{"compound": "CdMgS₇Zn₅", "space_group": "Cm, #8", "method": "DFT (PBEsol)", "ΔEf [eV atom⁻¹]": -0.9}
{"compound": "Ge₂MgNdPt", "space_group": "I-4m2, #119", "method": "DFT (PBEsol)", "average volume per atom [Å^3/atom]": 19}
{"compound": "Ge₃Nb₄Ni₄Si", "space_group": "I4mm, #107", "method": "DFT (PBEsol)", "N(E) within ~0.4 eV of EF [states/eV per atom]": 0.716, "Hill shear modulus [GPa]": 90.07, "modulus of elasticity (Hill average) [GPa]": 236.1, "highest Gamma-point phonon wavenumber of the calculated cell [cm^-1]": 400.5, "E_mix (ref. NbNiSi and NbNiGe, both P4/nmm) [meV per atom]": 1.109, "Hill-averaged Poisson ratio": 0.311}
{"compound": "Ge₂MoNi", "space_group": "P4mm, #99", "system": "lattice fixed to that of MoNiCu₂", "method": "DFT (r2SCAN)", "remark": "doubtful", "out-of-plane (c-axis) ρλ product [10⁻¹⁶ Ω m²]": 20.45}
{"compound": "TaRh", "space_group": "P21/m", "method": "DFT (r2SCAN)", "ρ(300 K) [μΩ-cm]": 24}
{"compound": "BInNP", "space_group": "P3m1, #156", "method": "DFT (PBEsol)", "c44 [GPa]": 48.87, "Hill-averaged Poisson ratio": 0.263, "longitudinal sound speed in the polycrystalline material [km s⁻¹]": 6.788, "polycrystalline transverse sound velocity [km s⁻¹]": 3.848, "Debye temperature from elastic constants [K]": 532.3}
{"compound": "AsPbTi₂Zr₂", "space_group": "I4mm, #107", "method": "WC", "N(E) within ~0.2 eV of EF [states/eV per atom]": 0.848}
{"compound": "PdS₃Si", "space_group": "C2/m, #12", "system": "-0.75% axial strain in the [010] direction", "method": "r2SCAN+rVV10", "wavenumber of the lowest-lying optical phonon at the Brillouin zone centre (negative if imaginary) [cm^-1]": 52.20}
{"compound": "GePbCSn", "space_group": "P-4m2", "method": "MACE-MPA-0 (machine-learned potential)", "c44 [GPa]": 26.00, "Hill-averaged Poisson ratio": 0.343, "longitudinal sound speed in the polycrystalline material [km s⁻¹]": 3.410, "polycrystalline transverse sound velocity [km s⁻¹]": 1.667, "Debye temperature from elastic constants [K]": 195.3}
{"compound": "Cu2In2S3Te", "space_group": "C2", "system": "+2.4% shear strain between [100] and [010]", "method": "mTASK", "calculated band gap [eV]": 0.9}
{"compound": "AsSbTi₂Zr₂", "space_group": "I4mm, #107", "method": "PBEsol+DMFT", "largest long-lived d-shell local moment in the paramagnetic state [μ_B]": 0.254, "instantaneous d-shell moment (maximum over sites) [μ_B]": 1.661, "quasiparticle mass enhancement factor m*/mb": 1.220}
{"compound": "Na₂PRb", "space_group": "Fm-3m, #225", "method": "DFT (PBEsol)", "me* [m_0]": 0.11}